DFT results

crystal  symmetry  functional  remark  result
infinite-layer CaCuO$_{2}$  -  PBE  -  D(E) averaged from about 0.2 eV below to about 0.2 eV above E$_{F}$ 0.173 states/eV per atom; Fermi velocity averaged over the Fermi surface 6.748 10⁵ m/s
perovskite Ti$_{3}$AlC  -  r2SCAN  -  D(E) averaged from about 0.2 eV below to about 0.2 eV above E$_{F}$ 0.567 states/eV per atom
Cu$_{3}$Ag$_{3}$Sn$_{2}$  Pm, #6  SCAN  doubtful  D(E) averaged from about 0.2 eV below to about 0.2 eV above E$_{F}$ 0.358 states/eV per atom
ReRu  R-3m  RPBE  -  D(E) averaged from about 0.2 eV below to about 0.2 eV above E$_{F}$ 0.982 states/eV per atom; Fermi velocity averaged over the Fermi surface 5.681 10⁵ m/s